Relaxed structures from a DFT study of these cases, among others:
- a bilayer of GaSe-type GaInS2 (S-In-Ga-S from the bottom) on HfSe2 in AbC AbbA stacking; sites lettered from the bottom, anions in capitals, strained to a common lattice
- a bilayer of GaSe-type GaInS2 (S-In-Ga-S from the bottom) on HfSe2 in AbC BccB stacking; sites lettered from the bottom, anions in capitals, strained to a common lattice
- a bilayer of GaSe-type GaInS2 (S-In-Ga-S from the bottom) on HfSe2 midway between AbC AbbA and AbC BccB stacking; sites lettered from the bottom, anions in capitals, strained to a common lattice
- a bilayer of GaSe-type GaInS2 (S-In-Ga-S from the bottom) on HfSe2 in AbC CaaC stacking; sites lettered from the bottom, anions in capitals, strained to a common lattice
- a bilayer of GaSe-type GaInS2 (S-In-Ga-S from the bottom) on HfSe2 sliding from AbC AbbA to AbC BccB stacking; sites lettered from the bottom, anions in capitals, strained to a common lattice
- a bilayer of GaSe-type GaInS2 (S-In-Ga-S from the bottom) on HfSe2 with its upper layer shifted 1/6 of the cell's long diagonal from AbC CaaC stacking; sites lettered from the bottom, anions in capitals, strained to a common lattice
- a bilayer of GaSe-type GaInS2 (S-In-Ga-S from the bottom) on HfSe2 with its upper layer shifted 5/12 of the cell's long diagonal from AbC CaaC stacking; sites lettered from the bottom, anions in capitals, strained to a common lattice
- a bilayer of GaSe-type GaInS2 (S-In-Ga-S from the bottom) on HfSe2 with its upper layer shifted 7/12 of the cell's long diagonal from AbC CaaC stacking; sites lettered from the bottom, anions in capitals, strained to a common lattice

They can include metastable forms, forms that only their symmetry keeps from distorting, and reference structures, such as a clean host or a free molecule. Many lattices were held, and may come from another functional.

A free-standing sheet (1 Ga, 1 Hf, 1 In, 2 S and 2 Se atoms), relaxed in r2SCAN+rVV10:
7
Lattice="3.2287 -1.8641 0 3.2287 1.8641 0 0 0 26" pbc="T T F"
Se 0 0 7.123
Hf 2.152 0 8.691
Se 4.305 0 10.257
S 4.305 0 13.978
In 0 0 15.233
Ga 0 0 17.852
S 4.305 0 18.867

A free-standing sheet (1 Ga, 1 Hf, 1 In, 2 S and 2 Se atoms), relaxed in r2SCAN+rVV10 with the layers' lateral shift held:
7
Lattice="3.2287 -1.8641 0 3.2287 1.8641 0 0 0 26" pbc="T T F"
Se 0.001 0 7.263
Hf 2.155 0 8.831
Se 4.301 0 10.397
S 5.396 0 13.853
In 1.087 0 15.108
Ga 1.064 0 17.727
S 5.368 0 18.742

A free-standing sheet (1 Ga, 1 Hf, 1 In, 2 S and 2 Se atoms), relaxed in r2SCAN+rVV10:
7
Lattice="3.2287 -1.8641 0 3.2287 1.8641 0 0 0 26" pbc="T T F"
Se 0 0 7.439
Hf 2.152 0 9.007
Se 4.305 0 10.574
S 0 0 13.655
In 2.152 0 14.908
Ga 2.152 0 17.527
S 0 0 18.542

A free-standing sheet (1 Ga, 1 Hf, 1 In, 2 S and 2 Se atoms), relaxed in r2SCAN+rVV10 with the layers' lateral shift held:
7
Lattice="3.2287 -1.8641 0 3.2287 1.8641 0 0 0 26" pbc="T T F"
Se 6.456 0 7.405
Hf 2.152 0 8.973
Se 4.307 0 10.54
S 0.529 0 13.698
In 2.685 0 14.951
Ga 2.698 0 17.571
S 0.545 0 18.585

A free-standing sheet (1 Ga, 1 Hf, 1 In, 2 S and 2 Se atoms), relaxed in r2SCAN+rVV10 with the layers' lateral shift held:
7
Lattice="3.2287 -1.8641 0 3.2287 1.8641 0 0 0 26" pbc="T T F"
Se 6.457 0 7.365
Hf 2.153 0 8.933
Se 4.305 0 10.5
S 1.075 0 13.733
In 3.23 0 14.987
Ga 3.229 0 17.607
S 1.076 0 18.621

A free-standing sheet (1 Ga, 1 Hf, 1 In, 2 S and 2 Se atoms), relaxed in r2SCAN+rVV10 with the layers' lateral shift held:
7
Lattice="3.2287 -1.8641 0 3.2287 1.8641 0 0 0 26" pbc="T T F"
Se 0 0 7.371
Hf 2.154 0 8.938
Se 4.304 0 10.506
S 1.62 0 13.723
In 3.772 0 14.977
Ga 3.761 0 17.597
S 1.609 0 18.611

A free-standing sheet (1 Ga, 1 Hf, 1 In, 2 S and 2 Se atoms), relaxed in r2SCAN+rVV10:
7
Lattice="3.2287 -1.8641 0 3.2287 1.8641 0 0 0 26" pbc="T T F"
Se 0 0 7.381
Hf 2.152 0 8.948
Se 4.305 0 10.515
S 2.152 0 13.698
In 4.305 0 14.952
Ga 4.305 0 17.571
S 2.152 0 18.586

A free-standing sheet (1 Ga, 1 Hf, 1 In, 2 S and 2 Se atoms), relaxed in r2SCAN+rVV10 with the layers' lateral shift held:
7
Lattice="3.2287 -1.8641 0 3.2287 1.8641 0 0 0 26" pbc="T T F"
Se 6.457 0 7.255
Hf 2.15 0 8.823
Se 4.308 0 10.39
S 3.21 0 13.859
In 5.365 0 15.113
Ga 5.399 0 17.733
S 3.246 0 18.747

A free-standing sheet (1 Ga, 1 Hf, 1 In, 2 S and 2 Se atoms), relaxed in rev-vdW-DF2:
7
Lattice="3.2338 -1.867 0 3.2338 1.867 0 0 0 26" pbc="T T F"
Se 0 0 7.136
Hf 2.156 0 8.718
Se 4.312 0 10.299
S 4.312 0 13.914
In 0 0 15.196
Ga 0 0 17.83
S 4.312 0 18.87

A free-standing sheet (1 Ga, 1 Hf, 1 In, 2 S and 2 Se atoms), relaxed in rev-vdW-DF2 with the layers' lateral shift held:
7
Lattice="3.2338 -1.867 0 3.2338 1.867 0 0 0 26" pbc="T T F"
Se 0.001 0 7.264
Hf 2.159 0 8.846
Se 4.308 0 10.428
S 5.407 0 13.797
In 1.091 0 15.079
Ga 1.062 0 17.714
S 5.374 0 18.753

A free-standing sheet (1 Ga, 1 Hf, 1 In, 2 S and 2 Se atoms), relaxed in rev-vdW-DF2:
7
Lattice="3.2338 -1.867 0 3.2338 1.867 0 0 0 26" pbc="T T F"
Se 0 0 7.443
Hf 2.156 0 9.026
Se 4.312 0 10.609
S 0 0 13.594
In 2.156 0 14.875
Ga 2.156 0 17.51
S 0 0 18.55

A free-standing sheet (1 Ga, 1 Hf, 1 In, 2 S and 2 Se atoms), relaxed in rev-vdW-DF2 with the layers' lateral shift held:
7
Lattice="3.2338 -1.867 0 3.2338 1.867 0 0 0 26" pbc="T T F"
Se 6.466 0 7.411
Hf 2.155 0 8.994
Se 4.314 0 10.576
S 0.528 0 13.637
In 2.688 0 14.918
Ga 2.704 0 17.553
S 0.548 0 18.593

A free-standing sheet (1 Ga, 1 Hf, 1 In, 2 S and 2 Se atoms), relaxed in rev-vdW-DF2 with the layers' lateral shift held:
7
Lattice="3.2338 -1.867 0 3.2338 1.867 0 0 0 26" pbc="T T F"
Se 6.467 0 7.365
Hf 2.156 0 8.947
Se 4.312 0 10.53
S 1.076 0 13.677
In 3.234 0 14.959
Ga 3.235 0 17.594
S 1.079 0 18.633

A free-standing sheet (1 Ga, 1 Hf, 1 In, 2 S and 2 Se atoms), relaxed in rev-vdW-DF2 with the layers' lateral shift held:
7
Lattice="3.2338 -1.867 0 3.2338 1.867 0 0 0 26" pbc="T T F"
Se 0 0 7.364
Hf 2.157 0 8.946
Se 4.31 0 10.528
S 1.622 0 13.672
In 3.778 0 14.954
Ga 3.768 0 17.589
S 1.612 0 18.629

A free-standing sheet (1 Ga, 1 Hf, 1 In, 2 S and 2 Se atoms), relaxed in rev-vdW-DF2:
7
Lattice="3.2338 -1.867 0 3.2338 1.867 0 0 0 26" pbc="T T F"
Se 0 0 7.378
Hf 2.156 0 8.959
Se 4.312 0 10.542
S 2.156 0 13.644
In 4.312 0 14.926
Ga 4.312 0 17.56
S 2.156 0 18.6

A free-standing sheet (1 Ga, 1 Hf, 1 In, 2 S and 2 Se atoms), relaxed in rev-vdW-DF2 with the layers' lateral shift held:
7
Lattice="3.2338 -1.867 0 3.2338 1.867 0 0 0 26" pbc="T T F"
Se 0 0 7.253
Hf 2.152 0 8.835
Se 4.316 0 10.417
S 3.218 0 13.805
In 5.377 0 15.087
Ga 5.404 0 17.722
S 3.248 0 18.762

A free-standing sheet (1 Ga, 1 Hf, 1 In, 2 S and 2 Se atoms), relaxed in optB86b-vdW:
7
Lattice="3.2269 -1.8631 0 3.2269 1.8631 0 0 0 26" pbc="T T F"
Se 0 0 7.131
Hf 2.151 0 8.717
Se 4.303 0 10.301
S 4.303 0 13.917
In 0 0 15.203
Ga 0 0 17.832
S 4.303 0 18.874

A free-standing sheet (1 Ga, 1 Hf, 1 In, 2 S and 2 Se atoms), relaxed in optB86b-vdW with the layers' lateral shift held:
7
Lattice="3.2269 -1.8631 0 3.2269 1.8631 0 0 0 26" pbc="T T F"
Se 0.001 0 7.262
Hf 2.155 0 8.847
Se 4.298 0 10.432
S 5.397 0 13.799
In 1.09 0 15.084
Ga 1.059 0 17.714
S 5.362 0 18.756

A free-standing sheet (1 Ga, 1 Hf, 1 In, 2 S and 2 Se atoms), relaxed in optB86b-vdW:
7
Lattice="3.2269 -1.8631 0 3.2269 1.8631 0 0 0 26" pbc="T T F"
Se 0 0 7.437
Hf 2.151 0 9.023
Se 4.303 0 10.609
S 0 0 13.6
In 2.151 0 14.884
Ga 2.151 0 17.514
S 0 0 18.556

A free-standing sheet (1 Ga, 1 Hf, 1 In, 2 S and 2 Se atoms), relaxed in optB86b-vdW with the layers' lateral shift held:
7
Lattice="3.2269 -1.8631 0 3.2269 1.8631 0 0 0 26" pbc="T T F"
Se 6.452 0 7.403
Hf 2.151 0 8.989
Se 4.304 0 10.574
S 0.527 0 13.644
In 2.682 0 14.929
Ga 2.698 0 17.558
S 0.547 0 18.6

A free-standing sheet (1 Ga, 1 Hf, 1 In, 2 S and 2 Se atoms), relaxed in optB86b-vdW with the layers' lateral shift held:
7
Lattice="3.2269 -1.8631 0 3.2269 1.8631 0 0 0 26" pbc="T T F"
Se 6.453 0 7.36
Hf 2.152 0 8.945
Se 4.303 0 10.531
S 1.073 0 13.681
In 3.227 0 14.967
Ga 3.228 0 17.597
S 1.077 0 18.639

A free-standing sheet (1 Ga, 1 Hf, 1 In, 2 S and 2 Se atoms), relaxed in optB86b-vdW with the layers' lateral shift held:
7
Lattice="3.2269 -1.8631 0 3.2269 1.8631 0 0 0 26" pbc="T T F"
Se 0 0 7.36
Hf 2.153 0 8.945
Se 4.301 0 10.531
S 1.62 0 13.675
In 3.771 0 14.961
Ga 3.759 0 17.591
S 1.607 0 18.633

A free-standing sheet (1 Ga, 1 Hf, 1 In, 2 S and 2 Se atoms), relaxed in optB86b-vdW:
7
Lattice="3.2269 -1.8631 0 3.2269 1.8631 0 0 0 26" pbc="T T F"
Se 0 0 7.372
Hf 2.151 0 8.957
Se 4.303 0 10.543
S 2.151 0 13.648
In 4.303 0 14.934
Ga 4.303 0 17.564
S 2.151 0 18.606

A free-standing sheet (1 Ga, 1 Hf, 1 In, 2 S and 2 Se atoms), relaxed in optB86b-vdW with the layers' lateral shift held:
7
Lattice="3.2269 -1.8631 0 3.2269 1.8631 0 0 0 26" pbc="T T F"
Se 0 0 7.25
Hf 2.148 0 8.836
Se 4.307 0 10.421
S 3.21 0 13.807
In 5.365 0 15.093
Ga 5.393 0 17.723
S 3.242 0 18.765

A free-standing sheet (1 Ga, 1 Hf, 1 In, 2 S and 2 Se atoms), relaxed in LDA:
7
Lattice="3.1758 -1.8335 0 3.1758 1.8335 0 0 0 26" pbc="T T F"
Se 0 0 7.236
Hf 2.117 0 8.805
Se 4.234 0 10.375
S 4.234 0 13.905
In 0 0 15.175
Ga 0 0 17.757
S 4.234 0 18.782

A free-standing sheet (1 Ga, 1 Hf, 1 In, 2 S and 2 Se atoms), relaxed in LDA with the layers' lateral shift held:
7
Lattice="3.1758 -1.8335 0 3.1758 1.8335 0 0 0 26" pbc="T T F"
Se 0 0 7.376
Hf 2.12 0 8.946
Se 4.232 0 10.516
S 5.305 0 13.779
In 1.068 0 15.05
Ga 1.048 0 17.632
S 5.282 0 18.656

A free-standing sheet (1 Ga, 1 Hf, 1 In, 2 S and 2 Se atoms), relaxed in LDA:
7
Lattice="3.1758 -1.8335 0 3.1758 1.8335 0 0 0 26" pbc="T T F"
Se 0 0 7.585
Hf 2.117 0 9.156
Se 4.234 0 10.728
S 0 0 13.557
In 2.117 0 14.827
Ga 2.117 0 17.41
S 0 0 18.434

A free-standing sheet (1 Ga, 1 Hf, 1 In, 2 S and 2 Se atoms), relaxed in LDA with the layers' lateral shift held:
7
Lattice="3.1758 -1.8335 0 3.1758 1.8335 0 0 0 26" pbc="T T F"
Se 6.35 0 7.543
Hf 2.117 0 9.113
Se 4.236 0 10.685
S 0.52 0 13.606
In 2.64 0 14.876
Ga 2.654 0 17.459
S 0.537 0 18.483

A free-standing sheet (1 Ga, 1 Hf, 1 In, 2 S and 2 Se atoms), relaxed in LDA with the layers' lateral shift held:
7
Lattice="3.1758 -1.8335 0 3.1758 1.8335 0 0 0 26" pbc="T T F"
Se 6.35 0 7.489
Hf 2.118 0 9.059
Se 4.235 0 10.63
S 1.057 0 13.652
In 3.176 0 14.923
Ga 3.177 0 17.506
S 1.06 0 18.53

A free-standing sheet (1 Ga, 1 Hf, 1 In, 2 S and 2 Se atoms), relaxed in LDA with the layers' lateral shift held:
7
Lattice="3.1758 -1.8335 0 3.1758 1.8335 0 0 0 26" pbc="T T F"
Se 6.351 0 7.485
Hf 2.119 0 9.054
Se 4.233 0 10.626
S 1.591 0 13.649
In 3.709 0 14.92
Ga 3.701 0 17.503
S 1.584 0 18.527

A free-standing sheet (1 Ga, 1 Hf, 1 In, 2 S and 2 Se atoms), relaxed in LDA:
7
Lattice="3.1758 -1.8335 0 3.1758 1.8335 0 0 0 26" pbc="T T F"
Se 0 0 7.495
Hf 2.117 0 9.064
Se 4.234 0 10.637
S 2.117 0 13.624
In 4.234 0 14.896
Ga 4.234 0 17.478
S 2.117 0 18.503

A free-standing sheet (1 Ga, 1 Hf, 1 In, 2 S and 2 Se atoms), relaxed in LDA with the layers' lateral shift held:
7
Lattice="3.1758 -1.8335 0 3.1758 1.8335 0 0 0 26" pbc="T T F"
Se 0.001 0 7.363
Hf 2.114 0 8.933
Se 4.237 0 10.503
S 3.165 0 13.789
In 5.284 0 15.06
Ga 5.303 0 17.642
S 3.186 0 18.666

A free-standing sheet (1 Ga, 1 Hf, 1 In, 2 S and 2 Se atoms), relaxed in r2SCAN+rVV10 with the layers' lateral shift held:
7
Lattice="3.2287 -1.8641 0 3.2287 1.8641 0 0 0 26" pbc="T T F"
Se 3.228 1.862 7.319
Hf 2.153 -0.002 8.886
Se 4.305 0.004 10.453
S 1.078 0.449 13.78
In 3.232 0.453 15.034
Ga 3.225 0.481 17.654
S 1.074 0.481 18.668
